Compound	Space group	System	Theory	Volume [Å³ per atom]
AgIn	C2/m, no. 12	ε_biax = +1.5% in the (001) plane	r2SCAN	21